{"formula": "SiH3SiHSiH3 adsorbed on Si-terminated CoSi2(111) precovered with 2.7 Me-amd per nm²", "case": "1.49 nm² cell, Me-amd: N,N'-dimethylacetamidinate", "xc": "rev-vdW-DF2", "remark": "the layer has a lower arrangement that the search missed", "shortest interfacial Si–Co bond, adsorbate Si to surface Co [angstrom]": 2.33, "shortest Si(adsorbate)–Si(surface) bond length [angstrom]": 2.71, "max. Si-H bond length (adsorbate) [angstrom]": 1.54, "longest Si–Si bond in the adsorbed species [angstrom]": 2.40}